With r2SCAN, we obtain for BiLuO8V2 (space group I-4m2) an electron density-of-states effective mass of 1.7 m0, an effective conduction band density of states (300 K) of 5.4e+19 cm^-3, an E_CB2 − E_CB1 of 0.47 eV, a hole effective mass of 1.4 m0, a hole density-of-states effective mass of 2.2 m0 and a Nv at room temperature of 8.2e+19 cm^-3. Calculations on CoRbS3Ti (space group P21/m) with r2SCAN yield a valence-band separation Ev1 − Ev2 within the VBM spin channel of 0.22 eV. With r2SCAN, we obtain for Ga3RhY2 (space group P63/mmc) a product of resistivity and electron mean free path along the least favourable axis of 38.1 ×10⁻¹⁶ Ω m² and a degree of spin polarization of the current of -16 %. Calculations on GeMnPd (space group Pnma) with r2SCAN yield a formation energy per atom of -0.4 eV per atom. Calculations on B8V3W3 (space group Pmm2) with r2SCAN yield an average volume per atom of 9 Å3/atom. Calculations on AsS2SiZr2 (space group P-4m2) with r2SCAN yield a nearest-neighbour Si–As distance of 2.57 Å and a nearest-neighbour Zr–S distance of 2.72 Å. Calculations on CaGePt2Si (space group P4/nmm) with r2SCAN yield an ε′(633 nm) of -7.8 and an absorptive part ε2 of the complex permittivity for 633 nm light of 12. With r2SCAN, we obtain for Ti3CuAl3Ge2 (space group P-62m) a shear modulus μ of 72.3 GPa, a Young modulus of 183 GPa, a Poisson's coefficient ν of 0.27, a ρ of 5.27 g/cc, a bulk modulus of 131 GPa and a universal anisotropy index A^U of 0.21.